Computed values

With r2SCAN, we obtain for Zn7Al (Fm-3m) a length of lattice vector a of 7.762 Å.